DFT results

bare silicon (100) with p(2×2) dimer buckling, one impact of a neutral 25 eV H atom, normal incidence, impact parameter 1.79 Å to a topmost Si and 0.84 Å to a second Si 1.4 Å below the top, T = 0 K by RPBE on r²SCAN geometries (remark: not checked against measurements; the pseudopotentials make the closest collision's repulsion too low; a longer run might end differently; one trajectory, not a mean; too near zero to tell its sign) -> lasting energy change (of the relaxed slab and whatever left it, at rest, over the untouched slab and the free projectile) 0.40 eV